{"formula": "SnHfO4", "sg": "#8", "xc": "HSE06@PBE", "calculated VBM–CBM gap [eV]": 4.36}
{"formula": "lutetium tantalate", "sg": "#115", "xc": "HSE06@PBE", "calculated VBM–CBM gap [eV]": 4.50}
{"formula": "Zn3LaB", "sg": "#221", "case": "pressurized to 4 GPa", "xc": "r2SCAN meta-GGA", "electronic DOS in a window of about ±0.2 eV centered on the Fermi energy [states/eV per atom]": 0.722}
{"formula": "MoWSn2S8", "sg": "#25", "case": "-3% strain applied along the [100] axis", "xc": "PBE+D3(BJ)", "electronic DOS in a window of about ±0.4 eV centered on the Fermi energy [states/eV per atom]": 0.357, "strain energy [meV atom⁻¹]": 8.024, "applied uniaxial stress (σ > 0 for tension) [GPa]": -3.798}